With DFT (r2SCAN), we obtain for Ni4CuAgIn6 (space group P2/m) (+2.4% uniaxial strain along [100]) a cell parameter a of 5.384 angstrom, a unit-cell parameter b of 8.830 angstrom, a c-axis length of 5.322 angstrom, a calculated density of 8.277 g cm⁻³, a mean NN distance of 2.648 angstrom and a shortest In–neighbor distance in the first coordination shell of 2.632 angstrom.
Calculations on GaS₃Y (space group Pnma) with DFT (PBEsol) yield a formation energy per atom of -1.3 eV atom⁻¹.
Calculations on NbO₅V (space group P4/nmm) (-1% uniaxial deformation along [001]) with GW (G₀W₀@r²SCAN) yield a computed band gap of 3.2 eV.
With DFT (r2SCAN), we obtain for Ag₂Cl₆Ti (space group R3̄) (remark: doubtful: it includes the strain energy of another functional's geometry) a formation energy per atom of -1.3 eV atom⁻¹.